PtCoSi in F-43m, neutral antisite Si on the Pt sublattice (SiPt), 24-atom supercell by r2SCAN -> DOS near EF (about ±0.4 eV) 0.391 states/eV per atom
AlInScY in P4mm by optPBE-vdW -> DOS near EF (about ±0.4 eV) 0.640 states/eV per atom
Pd7La in Fm-3m by MN15-L -> DOS near EF (about ±0.4 eV) 0.933 states/eV per atom
Sn3InPd4Ba2 in C222, substitutional Zn on the Pd site (ZnPd) (site 2 of 3), 1 in every 12 substituted by r2SCAN -> DOS near EF (about ±0.4 eV) 0.545 states/eV per atom